DFT results

With r2SCAN+rVV10 shifted to the HSE06 gap, we obtain for SrCa2PbCl8 (space group P2/m, monoclinic) an onset of direct absorption at 1 per μm of 5.53 eV, a theoretical onset above band gap of 0.14 eV, an onset of direct absorption at 10 per μm of 5.59 eV, a direct absorption at 589 nm of 0.00 per μm and an efficiency of an ideal solar cell 0.5 μm thick by direct absorption of 0.0 %.

Calculations on NaIrTl2H6 (space group P-3m1, trigonal) with r2SCAN shifted to the HSE06 gap yield an onset of direct absorption at 1 per μm of 3.17 eV, a theoretical onset above band gap of 0.39 eV, an onset of direct absorption at 10 per μm of 3.39 eV, a direct absorption at 589 nm of 0.00 per μm and an efficiency of an ideal solar cell 0.5 μm thick by direct absorption of 2.5 %.

With r2SCAN+rVV10 shifted to the HSE06 gap, we obtain for C11H9F3N2O3 (space group P-1) an onset of direct absorption at 1 per μm of 3.73 eV, a theoretical onset above band gap of 0.13 eV, an onset of direct absorption at 10 per μm of 3.89 eV, a direct absorption at 589 nm of 0.00 per μm and an efficiency of an ideal solar cell 0.5 μm thick by direct absorption of 0.5 %.

With r2SCAN+rVV10 shifted to the HSE06 gap, we obtain for LiSnSbCl6 (space group P312, trigonal) an onset of direct absorption at 1 per μm of 3.11 eV, a theoretical onset above band gap of 0.32 eV, an onset of direct absorption at 10 per μm of 3.55 eV, a direct absorption at 589 nm of 0.00 per μm and an efficiency of an ideal solar cell 0.5 μm thick by direct absorption of 3.1 %.

With r2SCAN+rVV10 shifted to the HSE06 gap, we obtain for Rb2SmInI6 (space group R3) (remark: 4f levels left out) an onset of direct absorption at 1 per μm of 3.07 eV, a theoretical onset above band gap of 0.02 eV, an onset of direct absorption at 10 per μm of 3.28 eV, a direct absorption at 589 nm of 0.00 per μm and an efficiency of an ideal solar cell 0.5 μm thick by direct absorption of 3.6 %.

With r2SCAN shifted to the HSE06 gap, we obtain for Na2Lu3(TeO3)4I3 (space group P2/c, monoclinic) an onset of direct absorption at 1 per μm of 3.24 eV, a theoretical onset above band gap of 0.18 eV, an onset of direct absorption at 10 per μm of 3.69 eV, a direct absorption at 589 nm of 0.00 per μm and an efficiency of an ideal solar cell 0.5 μm thick by direct absorption of 2.4 %.

With r2SCAN+U shifted to the HSE06 gap, we obtain for HgCo(CO3)2 (space group R-3) an onset of direct absorption at 1 per μm of 4.04 eV, a theoretical onset above band gap of 0.87 eV, an onset of direct absorption at 10 per μm of 4.66 eV, a direct absorption at 589 nm of 0.00 per μm and an efficiency of an ideal solar cell 0.5 μm thick by direct absorption of 0.1 %.

With r2SCAN shifted to the HSE06 gap, we obtain for In2(HPO3)3 (space group P63/m, hexagonal) an onset of direct absorption at 1 per μm of 6.81 eV, a theoretical onset above band gap of 0.20 eV, an onset of direct absorption at 10 per μm of 7.21 eV, a direct absorption at 589 nm of 0.00 per μm and an efficiency of an ideal solar cell 0.5 μm thick by direct absorption of 0.0 %.

Calculations on BaLaInO4 (space group Pca21) with r2SCAN shifted to the HSE06 gap yield an onset of direct absorption at 1 per μm of 4.63 eV, a theoretical onset above band gap of 0.46 eV, an onset of direct absorption at 10 per μm of 5.30 eV, a direct absorption at 589 nm of 0.00 per μm and an efficiency of an ideal solar cell 0.5 μm thick by direct absorption of 0.0 %.

Calculations on LaCe3O4Br4 (space group Amm2, orthorhombic) with r2SCAN+rVV10 shifted to the HSE06 gap yield an onset of direct absorption at 1 per μm of 3.64 eV, a theoretical onset above band gap of 0.35 eV, an onset of direct absorption at 10 per μm of 7.00 eV, a direct absorption at 589 nm of 0.00 per μm and an efficiency of an ideal solar cell 0.5 μm thick by direct absorption of 0.9 %.

Calculations on ZnTiF6 (space group R-3, rhombohedral) with r2SCAN shifted to the HSE06 gap yield an onset of direct absorption at 1 per μm of 6.58 eV, a theoretical onset above band gap of 0.03 eV, an onset of direct absorption at 10 per μm of 6.62 eV, a direct absorption at 589 nm of 0.00 per μm and an efficiency of an ideal solar cell 0.5 μm thick by direct absorption of 0.0 %.

With r2SCAN+rVV10 shifted to the HSE06 gap, we obtain for C7H15BrN2O (space group P21, monoclinic) an onset of direct absorption at 1 per μm of 6.25 eV, a theoretical onset above band gap of 0.07 eV, an onset of direct absorption at 10 per μm of 6.36 eV, a direct absorption at 589 nm of 0.00 per μm and an efficiency of an ideal solar cell 0.5 μm thick by direct absorption of 0.0 %.

Calculations on MgMnSi2O6 (space group C2/c, monoclinic) with r2SCAN+U shifted to the HSE06 gap yield an onset of direct absorption at 1 per μm of 5.72 eV, a theoretical onset above band gap of 1.18 eV, an onset of direct absorption at 10 per μm of 7.65 eV, a direct absorption at 589 nm of 0.00 per μm and an efficiency of an ideal solar cell 0.5 μm thick by direct absorption of 0.0 %.

With r2SCAN shifted to the HSE06 gap, we obtain for NaLiPuO3 (space group P21/m, monoclinic) an onset of direct absorption at 1 per μm of 2.83 eV, a theoretical onset above band gap of 0.20 eV, an onset of direct absorption at 10 per μm of 2.86 eV, a direct absorption at 589 nm of 0.00 per μm and an efficiency of an ideal solar cell 0.5 μm thick by direct absorption of 6.1 %.

Calculations on CsNaSnO3 (space group Cmcm, orthorhombic) with r2SCAN shifted to the HSE06 gap yield an onset of direct absorption at 1 per μm of 3.86 eV, a theoretical onset above band gap of 0.33 eV, an onset of direct absorption at 10 per μm of 4.99 eV, a direct absorption at 589 nm of 0.00 per μm and an efficiency of an ideal solar cell 0.5 μm thick by direct absorption of 0.4 %.

With r2SCAN+U+rVV10 shifted to the HSE06 gap, we obtain for C4H12Cu3Mo2N2O10 (space group P-1, triclinic) an onset of direct absorption at 1 per μm of 3.65 eV, a theoretical onset above band gap of 0.15 eV, an onset of direct absorption at 10 per μm of 4.08 eV, a direct absorption at 589 nm of 0.00 per μm and an efficiency of an ideal solar cell 0.5 μm thick by direct absorption of 0.9 %.